CsLiCd3O4 (space group P21/m)
functional: DD-r2SCANH with spin-orbit coupling
theoretical energy gap: 2.47 eV

BaPtS (space group P63/mmc)
functional: DFT-r2SCAN
density: 8.50 g/cm³
cohesive energy E_c: 4.86 eV atom⁻¹
electronic density of states at the Fermi level N(E_F): 0.09 per eV per atom

Ba2RhIrN2 (space group P-3m1)
functional: DFT-HSE06
theoretical energy gap: 0.62 eV

ScBe2CN (space group P3m1)
functional: r2SCAN+rVV10
bulk elastic modulus: 203 GPa

K3TmV2O8 (space group P-3m1)
functional: DFT-r2SCAN
remark: 4f moments left out
net magnetic moment μ: 0.00 Bohr magnetons per atom

LaLuOs4P4 (space group P4/mmm)
functional: DFT-r2SCAN
atomic volume: 16.7 A^3/atom

Tl3VSe4 (space group I-43m)
functional: DFT-HSE06
theoretical smallest direct gap: 2.30 eV

NaMn3O4 (space group C2/m)
functional: DFT-r2SCAN
maximum magnetic moment on an individual atom: 3.97 Bohr magnetons
magnetic polarization J: 0.00 T
absolute value of the spin polarization at E_F: 0.0 %
energetic preference for ferromagnetism over the lowest-lying alternative ordering: -58 meV per magnetic atom